First-principles data

r²SCAN+rVV10 gives a La3Pt3Bi4(110) slab (space group No. 220) (terminated by 2 Bi over LaPt and, on the other side, terminated by LaPt over Bi) an average surface energy of 1.06 J m⁻² and an average isotropic surface stress (positive = tensile) of 0.7 N/m.

DFT (r2SCAN) gives a Zr6CO(10-10) slab (space group No. 163) (terminated by Zr4O2 over Zr4C and, on the other side, terminated by Zr4C over Zr4C) an average surface energy of 1.95 J m⁻² and an average isotropic surface stress (positive = tensile) of 1.8 N/m.

DFT (r2SCAN) predicts that a La2MgRuO6(10-11) slab (space group No. 148) (terminated by O over LaO, O and Ru and, on the other side, terminated by Mg over O) has an average surface energy of 1.71 J m⁻² and an average isotropic surface stress (positive = tensile) of -0.9 N/m.

DFT (r2SCAN) predicts that the (001) surface of BaMg3Ge2 (space group C2/m) (ending in half a plane of Mg over Mg and Ge and, on the other side, ending in half a plane of Mg over Ba) has an average surface energy of 0.81 J m⁻² and an average isotropic surface stress (positive = tensile) of 0.9 N/m.